Calculations on NbCd2LuO6 (R-3, #148) with HSE06 yield a theoretical least direct gap of 4.40 eV and a density of 7.41 g/cm³. Calculations on FeSeS (Pmn2_1, #31) with HSE06 yield a theoretical least direct gap of 2.30 eV. With PBE0, we obtain for TaCsF6 (P3m1, #156) a theoretical least direct gap of 9.58 eV, a density of 3.72 g/cm³ and an energy above competing phases of 11 meV/atom. Calculations on half-Heusler YPdSb (F-43m) with r2SCAN+rVV10 yield a theoretical least direct gap of 1.14 eV.